First-principles data

formula & space group & system & theory & remark & result \\
\hline
TaGeSb & P4/nmm & - & PBEsol & doubtful & resistivity times mean free path, ρλ (along c) 43.73 10⁻¹⁶ Ω m² \\
Ti2NbSi3 & P-6m2 & on the lattice of Ti2NbAl3 & r2SCAN & - & resistivity times mean free path, ρλ (along c) 33.73 10⁻¹⁶ Ω m² \\
MgScSi$_2$ (magnesium scandium silicide) & P4/mmm & in the MgScGe$_2$ lattice & r2SCAN & - & resistivity times mean free path, ρλ (along c) 12.67 10⁻¹⁶ Ω m² \\
intermetallic MgSc$_4$Zr & P4/mmm & - & r2SCAN & - & resistivity times mean free path, ρλ (along c) 26.30 10⁻¹⁶ Ω m² \\
BaGeSb & P$\bar{6}$m2 & in the BaGeAs lattice & PBEsol & - & resistivity times mean free path, ρλ (along c) 19.43 10⁻¹⁶ Ω m² \\
HfZr3Cu2 & P4mm & - & r2SCAN & - & resistivity times mean free path, ρλ (along c) 30.67 10⁻¹⁶ Ω m² \\
intermetallic BaCaPdGa & R3m & - & r2SCAN & - & resistivity times mean free path, ρλ (along c) 30.47 10⁻¹⁶ Ω m² \\
MoCuZn & P4mm & on the lattice of MoIrZn & r2SCAN & - & resistivity times mean free path, ρλ (along c) 15.78 10⁻¹⁶ Ω m² \\
Ir2PdAl3 & P4/mmm & on the lattice of Ir2PdGa3 & r2SCAN & - & resistivity times mean free path, ρλ (along c) 12.80 10⁻¹⁶ Ω m² \\
rutile-type RuO$_2$ & - & - & r2SCAN & - & resistivity times mean free path, ρλ (along c) 14.77 10⁻¹⁶ Ω m² \\
Hf4Zr & I4/m & on the lattice of Sc4Zr & r2SCAN & - & resistivity times mean free path, ρλ (along c) 11.37 10⁻¹⁶ Ω m² \\
intermetallic GaZn$_5$ & P$\bar{6}$m2 & - & PBEsol & - & resistivity times mean free path, ρλ (along c) 8.477 10⁻¹⁶ Ω m² \\
TiCuAl2 & R3m & - & r2SCAN & - & resistivity times mean free path, ρλ (along c) 73.75 10⁻¹⁶ Ω m² \\
Ru$_2$Ga$_2$Ge (ruthenium gallium germanide) & P$\bar{3}$m1 & - & r2SCAN & - & resistivity times mean free path, ρλ (along c) 14.17 10⁻¹⁶ Ω m² \\
NbW4Mo & P3m1 & - & PBEsol & - & resistivity times mean free path, ρλ (along c) 8.153 10⁻¹⁶ Ω m²; Poisson's ratio (Hill average) 0.299; longitudinal speed of sound in a polycrystal 5.412 km/s; transverse speed of sound in a polycrystal 2.898 km/s; elastic Debye temperature 383.3 K \\
ScSbS & P4/nmm & - & r2SCAN & - & resistivity times mean free path, ρλ (along c) 215.2 10⁻¹⁶ Ω m² \\
intermetallic Au$_3$Pd$_2$In & P$\bar{6}$m2 & in the Au$_3$Ag$_2$In lattice & PBEsol & - & resistivity times mean free path, ρλ (along c) 15.25 10⁻¹⁶ Ω m² \\
IrO$_2$ (iridium oxide) & P4$_2$/mnm & +3% strain applied along the [001] axis & r2SCAN & - & resistivity times mean free path, ρλ (along c) 15.34 10⁻¹⁶ Ω m²; energy relative to the unstrained cell 15.85 meV/atom; uniaxial stress, positive in tension 16.16 GPa \\
intermetallic TaAgAl & P4/nmm & - & r2SCAN & - & resistivity times mean free path, ρλ (along c) 73.18 10⁻¹⁶ Ω m² \\
Hf$_2$TiCN$_2$ & I4/mmm & in the Hf$_2$ZrCN$_2$ lattice & PBEsol & - & resistivity times mean free path, ρλ (along c) 21.62 10⁻¹⁶ Ω m² \\
intermetallic SrMgTiPt$_2$ & I$\bar{4}$m2 & - & r2SCAN & - & resistivity times mean free path, ρλ (along c) 28.28 10⁻¹⁶ Ω m² \\
ScVB$_4$ (scandium vanadium boride) & P6/mmm & - & r2SCAN & - & resistivity times mean free path, ρλ (along c) 32.94 10⁻¹⁶ Ω m² \\
Hf$_2$TiN$_2$ (hafnium titanium nitride) & R3m & - & r2SCAN & - & resistivity times mean free path, ρλ (along c) 15.61 10⁻¹⁶ Ω m² \\
Sc3S2 & R-3m & +2.4% uniaxial strain along [0001] & r2SCAN & - & resistivity times mean free path, ρλ (along c) 18.38 10⁻¹⁶ Ω m²; energy relative to the unstrained cell 4.354 meV/atom; uniaxial stress, positive in tension 2.956 GPa \\